Computed values

ωB97X-D3(BJ) predicts that an intermediate of the gas-phase ligand exchange Ir(MeCp)(chd) + AlCl3 → Ir(chd)Cl + Al(MeCp)Cl2 (singlet, with both the old and the new bonds; chd: 1,3-cyclohexadiene) has an Ir–C separation for the bond that undergoes scission in the reaction of 2.31 Å, a Mayer bond index of the Ir-C bond that the reaction cleaves of 0.92, an Al–Cl separation for the bond that undergoes scission in the reaction of 2.19 Å, a Mayer bond index of the Al-Cl bond that the reaction cleaves of 0.89, a d(Ir–Cl) for the bond formed by the reaction of 2.51 Å and an Ir-Cl Mayer bond order (bond formed by the reaction) of 0.32. DFT (r2SCAN) predicts that a phosphorus dopant on a hafnium site in m-hafnia (net spin moment: 0 μB for charge +1, 1 μB for charge 0, metastable defect configuration for charge 0) (remark: one charge is never the lowest (negative U); the host also self-traps holes; such barriers missed their lab check, and real ones can be far lower) has a classical barrier to hole trapping by the defect in charge state 0, from configuration-coordinate curves of 2.16 eV. LAK on r2SCAN geometries gives an O atom (neighbours Ga at 1.89 Å (which has 4 O), Zn at 2.01 Å (5 O), Zn at 2.12 Å (5 O), In at 2.27 Å (6 O); 2.49 Å from the defect) at interstitial H (charge 0; as H on metal; nearest metals Zn at 1.7 Å, Zn at 2.3 Å, In at 2.7 Å, Ga at 2.7 Å and Zn at 3.0 Å) in amorphous multicomponent oxide with In, Ga and Zn cations in a mole ratio of 1:1:2 (remark: a learned potential made the glass; this form is never the stable one in HSE06) an A$_{iso}$(¹⁷O) of -32.5 MHz, a smallest-magnitude principal value of the ¹⁷O hyperfine tensor of -19.2 MHz, a ¹⁷O hyperfine coupling A$_{yy}$ (intermediate-magnitude principal value) of -19.4 MHz and a largest-magnitude principal value of the ¹⁷O hyperfine tensor of -58.8 MHz. transition-state theory on optB88-vdW//r2SCAN+rVV10 gives HfCl4 adsorbed on a full inhibitor layer of 1,2-ethanedithiol (bound by ethanedithiol + NH2* → C2H5S2* + NH3; 3.4 per nm²) on a-Si$_3$N$_4$ with 4.3 NH$_2$/nm² and 4.3 NH/nm² (1.16 nm² periodic slab, gas held at 10 Pa) (remark: not checked against measurements; one patch of a glass that a learned potential made; the reference layer relaxed to a lower form; the slab has a lower form; with estimated vibrations) a log10(equilibrium coverage) of the molecularly adsorbed species at 250 °C, as a fraction of sites and with reactions neglected of -2.0. r2SCAN+rVV10 predicts that the reaction GeH4(g) → GeH3* + H* (dissociative adsorption) at the two atoms of one dimer (bare Ge and bare Ge) on clean Ge(001)-2×1 with −1.5% in-plane biaxial strain (2.48 nm² slab cell) has a length of the newly formed Ge-Ge bond in the product of 2.41 Å and a bond distance of the new H-Ge bond in the product state of 1.54 Å. TASK gives an O vacancy with added NH near the interface of amorphous Al$_2$O$_3$ on amorphous InGaZnO$_4$ (z = 1.5 Å into amorphous InGaZnO$_4$, with z = 0 at interface 1) (remark: one site in one model; a metastable level in HSE06; the glass itself may hold the carrier; the same calculation in HSE06 missed its lab check) a (+3/+2) charge transition level above the a-InGaZnO$_4$ VBM of 0.09 eV and a (+1/0) charge transition level above the a-InGaZnO$_4$ VBM of 0.09 eV. HSE06 on r2SCAN geometries gives an O atom (bonded to 1 In, 1 Ga and 1 Zn at 1.82 to 2.04 Å) in amorphous InGaZnO$_4$ generated with a cooling rate of 270 K/ps (defect-free quenched configuration #6) (remark: such values missed their lab check; a learned potential made the glass) a C_Q(¹⁷O) of 5.48 MHz. DFT (r2SCAN) gives an In atom (neighbours O at 2.04, 2.11, 2.12, 2.13 and 2.46 Å; nearest metal In at 3.33 Å; 2.45 Å from the defect) at an O vacancy (charge +1; the missing O was bonded to 2 In, 1 Ga and 1 Zn; nearest metals Ga at 1.9 Å, In at 2.4 Å, In at 2.5 Å, Zn at 2.5 Å and In at 3.6 Å) in amorphous In-Ga-Zn oxide (In:Ga:Zn = 3:1:1) (remark: not checked against measurements; a learned potential made the glass; it may ionize in a larger cell; this method's Ga and In couplings were 30 to 70% too small in two measured radicals; the isotropic part lacks core polarization; this form is never the stable one in HSE06) an isotropic hyperfine parameter a for In-115 of 193 MHz, a principal hyperfine parameter A$_{ii}$ of ¹¹⁵In (smallest in magnitude) of 192 MHz, a ¹¹⁵In hyperfine interaction along the principal axis of second-strongest coupling of 192 MHz and a largest-magnitude principal value of the ¹¹⁵In hyperfine tensor of 197 MHz. B3LYP-D4/C-PCM predicts that the intermediate in the aqueous oxidation of the Ge-Ge bond of Ge(GeH3)2F-GeH3 (a cluster model of germanium) by HO2⁻ (3 further explicit waters, etchant at 1 mol/L, multistep oxidation; at this point: adduct) has a Ge–Ge_LG distance (LG: leaving group) of 2.439 Å, a new-bond length d(Ge–O) of 1.999 Å and a new bond–leaving group bond angle of 91 degrees. HSE06 ΔSCF on r2SCAN geometries predicts that P on N's site next to interstitial H in wurtzite GaN [P63mc] (charge -1, atom: N with 4 Ga at 1.91 to 1.99 Å, 2.4 Å from the defect) (remark: such values missed their lab check) has a N 1s core-level binding energy shift from the defect-free crystal of -0.95 eV. r2SCAN+rVV10 predicts that a shorted capacitor of polar (Pca21) Hf0.5Zr0.5O2 (001) between Rh(001) electrodes (8 cation planes thick, ordered alloy, fcc Rh strained to fit the film, abrupt single-domain model, polarization counted from cubic fluorite, at the interface that the polarization points away from) (remark: not checked against measurements; the electrode is strained by up to 6.2%; an electrode reconstructed) has an interlayer spacing between the last cation layer of the film and the first electrode layer of 2.83 Å, an interface-plane rumpling on the electrode side of 0.07 Å, a net Bader charge on the half of the electrode adjacent to the interface of 1.66 e/nm², a ⟨q$_{Bader}$⟩ of the film's outermost O atoms of -1.14 e and a maximum O–cation rumpling at the film's termination (positive for O outward) of 1.26 Å. transition-state theory on rev-vdW-DF2//r2SCAN+rVV10 predicts that the etch step (*O)3Si(OH) + HF(g) → (*O)3SiF + H2O(g) (HF replacing OH, with a neighbouring group of the surface as the proton's relay) on α-quartz SiO2(10-10) with 7.6 vicinal silanols per nm² (periodic slab with a lateral area of 1.31 nm²) (remark: r2SCAN+rVV10 missed its lab check on barriers; a higher saddle may lie on the way) has a base-10 logarithm of the reaction rate in s⁻¹ per unoccupied site, starting from the gaseous reactant at 1 Torr and 25 °C of -17.7, a base-10 logarithm of the reaction rate in s⁻¹ per unoccupied site, starting from the gaseous reactant at 1 Torr and 250 °C of -9.2, a base-10 logarithm of the reaction rate in s⁻¹ per unoccupied site, starting from the gaseous reactant at 1 Torr and 600 °C of -4.6, a decadic logarithm of the barrier-crossing rate constant in s⁻¹ from the adsorbed state at 25 °C of -17.5, a decadic logarithm of the barrier-crossing rate constant in s⁻¹ from the adsorbed state at 250 °C of -4.7 and a decadic logarithm of the barrier-crossing rate constant in s⁻¹ from the adsorbed state at 600 °C of 2.1. r2SCAN with half a core hole gives an O atom (neighbours In at 2.07 Å (which has 6 O), In at 2.24 Å (6 O), In at 2.25 Å (6 O), In at 2.28 Å (6 O)) in In$_2$O$_3$ in the amorphous state (pristine, quenched model 4, 1 eV broadening, energies calibrated against the measured ZnO peak) (remark: not checked against measurements; a learned potential made the glass) a X-ray absorption cross-section σ at O K-edge peak 1 of 3 of 1.48 Mb, a maximum cross-section σ$_{max}$ of O K-edge absorption peak 2 of 3 of 0.86 Mb and a photoabsorption cross-section σ at the 3rd of 3 O K-edge peaks of 0.43 Mb. LAK on r2SCAN geometries predicts that a Ga atom (with a share of the trapped electrons; neighbours O at 1.80, 1.88 and 1.90 Å; nearest metal Zn at 2.56 Å; 1.65 Å from the defect) at an O vacancy (charge 0; the missing O was bonded to 1 Ga and 3 Zn; nearest metals Zn at 1.5 Å, Ga at 1.7 Å, Zn at 1.8 Å, Zn at 2.5 Å and Ga at 3.3 Å) in amorphous Ga-Zn oxide (Ga:Zn = 1:1) (remark: such values missed their lab check; a learned potential made the glass; the sign means little, as η is near 1) has a ⁷¹Ga quadrupole coupling constant (C_Q) of 17.9 MHz and an asymmetry parameter η of the electric field gradient tensor of 0.88. ωB97M-V//ωB97X-D3(BJ) gives gaseous CFCl (name: chlorofluoromethylene) an energy of the relaxed cation relative to the cation at the neutral geometry of -0.86 eV and an E(anion//anion) − E(anion//neutral) of -0.44 eV. r2SCAN with a full core hole predicts that an O atom (neighbours Ga at 1.83 Å (which has 4 O), Zn at 1.99 Å (4 O), In at 2.13 Å (5 O)) in amorphous multicomponent oxide with In, Ga and Zn cations in a mole ratio of 1:2:1 (lower-energy rearrangement of defect-free quenched sample 2, with a broadening of 1 eV, photon energies calibrated to the peak measured for ZnO) (remark: such values missed their lab check; a learned potential made the glass) has an O K-edge onset energy (σ = 0.25 Mb) of 531.88 eV, an O K-edge XAS intensity-weighted average energy (IWAE, 528–548 eV) of 538.31 eV, a 1st peak energy in O K-XANES (of 2 peaks) of 533.3 eV and an absorption peak position E$_{peak}$ at the O K edge (peak 2 of 2) of 537.5 eV.